First-principles data

| compound | symmetry | case | method | remark | binding energy (positive for attraction) [eV] |
|---|---|---|---|---|---|
| cubic copper (Cu) | Fm-3m, no. 225 | pair of substitutional Ni and F atoms on the Cu sublattice, 108-site supercell, 2.09 Å apart, on lattice sites 2.53 Å apart, sharing 4 host neighbours | PBEsol on rescaled r2SCAN geometries | the same calculation in r2SCAN missed its lab check on indium's pairs in Cu and Ag | -0.131 |